Simulation summary

Compound; Case; Functional; Remark; Mean optical permittivity
P42/nmc-phase ZrO2 whose cation sites are 12.5% La and whose anion sites are 6.25% F; stress-free, Zr28La4O60F4 SQS supercell, one configuration; HSE; "not checked against measurements; the tetragonal cell is distorted, and is tetragonal only on average"; 4.52